Simulation summary

With revPBE, we obtain for Sb2FeGaO6 (R3) a net magnetic moment of 0.50 μB/atom.